formula & symmetry & theory & magnetic moment [μB/atom] \\
\hline
MnSn & P213 & DFT-PBEsol & 1.10 \\
BaFe$_2$O$_6$Sr & Fm-3m & DFT (LDA) & 0.67 \\